Computed values

Rh2Cu5 (space group C2/c), (100) facet, 11.4 Å thick
functional: PBEsol
density of states within about 0.2 eV of the Fermi level: 1.143 states/eV per atom